Cu in Fm-3m was studied in PBE+D3, where its electronic DOS in a window of about ±0.4 eV centered on the Fermi energy equals 0.276 states/eV per atom. Within r2SCAN meta-GGA, NiPdCoRuSi8 in Cm, No. 8 is found to have an electronic DOS in a window of about ±0.4 eV centered on the Fermi energy of 0.261 states/eV per atom. Within r²SCAN+SOC, Cd replacing Cu (next to 8 Al and 3 Co) in Al6Cu2NiCo in P3m1, No. 156 (site fraction 1/6) is found to have an electronic DOS in a window of about ±0.4 eV centered on the Fermi energy of 0.203 states/eV per atom. Within DFT-LDA, AlB2-type ScB2 in P6/mmm is found to have an electronic DOS in a window of about ±0.4 eV centered on the Fermi energy of 0.299 states/eV per atom. Ta2Nb2CuAgAl10 in I4/mmm was studied in DFT (PBE), where its electronic DOS in a window of about ±0.4 eV centered on the Fermi energy equals 0.553 states/eV per atom. Within DFT (PBE), Fe (iron) in I4/mmm, No. 139 is found to have an electronic DOS in a window of about ±0.4 eV centered on the Fermi energy of 1.272 states/eV per atom and a maximum local spin moment of 1.585 Bohr magnetons. Experimentally, Fe (γ, Fm-3m) has an ordered moment of 0.7 μB (for Fe, neutron diffraction). Within vdW-DF, Zn replacing Cu in Al6CuAg in Pmmm, No. 47 (site fraction 1/4) (remark: doubtful) is found to have an electronic DOS in a window of about ±0.4 eV centered on the Fermi energy of 0.299 states/eV per atom. polydymite (trinickel tetrasulfide) was studied in r2SCAN meta-GGA, where its electronic DOS in a window of about ±0.4 eV centered on the Fermi energy equals 0.536 states/eV per atom. Hg3AuO2 in Pmma, No. 51 was studied in rSCAN, where its electronic DOS in a window of about ±0.4 eV centered on the Fermi energy equals 0.321 states/eV per atom. A neutral Si antisite on the Co site (site 2 of 2) in NiCo3Si8 in Cmmm, No. 65 (supercell of 24 atoms) was studied in DFT (PBEsol), where its electronic DOS in a window of about ±0.4 eV centered on the Fermi energy equals 0.234 states/eV per atom. Within DFT-LDA, Ti3CN2 in P-3m1, No. 164 is found to have an electronic DOS in a window of about ±0.4 eV centered on the Fermi energy of 0.372 states/eV per atom. Within DFT-LDA, Al14GaMg in R-3m, No. 166 is found to have an electronic DOS in a window of about ±0.4 eV centered on the Fermi energy of 0.369 states/eV per atom and a Γ-point frequency of the computational cell's topmost phonon branch of 267.6 cm^-1.